Computed values

Task: estimate the HSE06 result for interstitial P in MgZn7Se8 in F-43m (an ordered alloy) (remark: a lower state may be missing; the guest may have taken a host atom's site; a further charge may be stable; this method missed its lab check).
Answer: maximum stable charge state, q_max 3 e

Q: What does r²SCAN on r²SCAN+rVV10 geometries give for an O atom (in C2H5O; bonded to C, and to Hf of the surface; accepting an H bond from O) of reacted EtOH (split into C2H5O (on Hf) and H (on O)) on bare amorphous HfO2 (coverage 0.84 per nm²) (remark: one small patch, and a learned potential made the glass; other products may be lower)?
A: The ground-state partial charge on O from Bader analysis is -1.23 e, the final-state partial charge on O from Bader analysis, including the charge of the core hole is -0.72 e and the core-hole-induced increase in the adsorbate's Bader electron count (overestimates CT) is 0.28.

Q: What does harmonic transition-state theory on r²SCAN+rVV10//rev-vdW-DF2 give for the fragmentation of surface-bound Al(C2H5)3 into Al(C2H5)2 and C2H5 adsorbates on Al-terminated θ-CuAl2(001) after preadsorption of 6.2 × 10¹⁴ C2H5/cm² (cell cross-section 1.46 nm^2) (remark: the same calculation in rev-vdW-DF2 missed its lab check on clean surfaces' barriers; the layer has a lower arrangement that the search missed; the surface itself rearranges; the layer rearranges into a higher form than its reference, and a lower one may exist; may be too fast, as any rise to the separated fragments isn't counted)?
A: The log10 of the reactive sticking probability at 300 °C, assuming no blocking by the layer is -19.4.

Q: What does r²SCAN with a full core hole give for an O atom (neighbours Ga at 1.86 Å (which has 4 O), In at 2.06 Å (5 O), In at 2.15 Å (5 O)) in amorphous In-Ga-Zn oxide (In:Ga:Zn = 1:4:1) (defect-free, quenched sample 1, 1 eV broadening, energy scale calibrated to ZnO's measured peak) (remark: not checked against measurements; a learned potential made the glass)?
A: The O K-edge absorption cross section at the 1st of 2 peaks is 1.09 Mb and the O K-edge XAS peak cross-section (peak 2 of 2) is 0.86 Mb.